DFT results

## hexagonal Ti<sub>5</sub>Si<sub>3</sub> (space group P6<sub>3</sub>/mcm), one B atom captured by the Ti monovacancy, the lowest of the inequivalent Ti sites, B coordinated by 1 Si and 8 Ti, one Si relaxed from its own site onto an Ti site
r²SCAN results
shortest B-Si distance: 2.24 Å
shortest B-Ti distance: 2.36 Å
distance of B from the nearest ideal Si site (a vacated one): 0.14 Å